Calculated properties

Calculations on Ca$_3$Cu$_2$O$_5$(010) (space group Immm, no. 71) (5.7 Å thick film) with WC (remark: doubtful: it includes the strain energy of another functional's geometry) yield a surface energy γ of 1.39 J/m².
Calculations on a neutral Ga-on-Si antisite (4-fold site) in La2Ni4GaSi3 (space group P-4m2) (30-atom cell, from the pure elements) with HSE06 hybrid DFT (remark: doubtful: it includes the strain energy of another functional's geometry) yield a formation enthalpy of 0.39 eV.
Calculations on the (110) surface of Sc3Ru2Al (space group P4/mmm) (6.9 Å film) with PET-MAD-S 1.6 (machine-learned potential) yield a surface energy γ of 1.96 J/m².
Calculations on ordered Cd$_{0.25}$Mg$_{0.75}$S$_{0.75}$Se$_{0.25}$ (space group Amm2, no. 38) with GGA-PBEsol yield a formation energy per atom of -1.17 eV/atom.
With GGA-PBEsol, we obtain for Mn$_2$Fe$_2$Co(0001) (space group R$\bar{3}$m, no. 166) (9.9 Å thick film) a mean nearest-neighbour distance of 2.344 Å, a film thickness measured between the outermost atomic centers of 7.746 Å and a shortest interatomic distance of 2.325 Å.
With HSE06+D3(BJ), we obtain for a sheet of W2Se3Te (space group Pm) (1 layer) (remark: doubtful) an ionization potential of 5.45 eV.
With vdW-DF3-opt2, we obtain for TiNbSb (space group I4mm, no. 107) a mean density of states in a window of roughly ±0.2 eV centred on E$_F$ of 0.640 states/eV per atom and a mean carrier speed at the Fermi energy of 3.570 10⁵ m/s.
Calculations on ordered MoS$_{0.5}$Se$_{0.5}$Te (space group C2/m, no. 12) with GW (G0W0 from r2SCAN) yield a computed direct gap E$_g$,dir of 1.551 eV.
Calculations on Sr$_3$Cu$_4$Al$_2$ (space group C2/m, no. 12) with GGA-PBEsol yield a mean density of states in a window of roughly ±0.4 eV centred on E$_F$ of 0.514 states/eV per atom.
Calculations on NiCu$_3$Al$_3$(11$\bar{2}$0) (space group R3m, no. 160) (4.0 Å thick film) with DFT-LDA yield an electron work function of 4.61 eV.
With r2SCAN meta-GGA, we obtain for MgYHgTl(110) (space group F$\bar{4}$3m, no. 216) (15.3 Å thick film) an electron work function of 3.85 eV.
With GGA-PBEsol, we obtain for La$_{10}$ZnAgPb$_6$ (space group P$\bar{3}$1m, no. 162) a mean density of states in a window of roughly ±0.4 eV centred on E$_F$ of 1.093 states/eV per atom, a shear modulus (VRH average) of 22.50 GPa, a Young's modulus (Voigt–Reuss–Hill average) of 58.84 GPa, a maximum zone-centre vibrational frequency of the computational cell of 119.0 cm^-1, a VRH Poisson's ratio of 0.308 and a polycrystalline P-wave velocity of 3.104 km s⁻¹.
With HSE06 hybrid DFT, we obtain for Gd substituting for Nb in cubic perovskite BaNbO3 (space group Pm-3m) (1 in 7) (remark: doubtful) a ΔE$_{sub}$ of -1.94 eV.
With vdW-DF3-opt2, we obtain for Pd$_2$Ni$_3$GeSi$_3$ (space group Amm2, no. 38) a mean density of states in a window of roughly ±0.2 eV centred on E$_F$ of 0.340 states/eV per atom.
Calculations on the neutral silver vacancy (V$_{\mathrm{Ag}}$) (site 1 of 3) in BaAg$_{12}$ (space group C2/m, no. 12) (calculated in a cell of 26 atoms) with rev-vdW-DF2 yield a mean density of states in a window of roughly ±0.4 eV centred on E$_F$ of 0.285 states/eV per atom.
With mTASK, we obtain for a (10$\bar{1}$0) surface slab of MgCd$_2$S$_3$ (film thickness ~10 Å, {211}-oriented with respect to the parent cubic axes) a computed band-gap energy of 1.71 eV.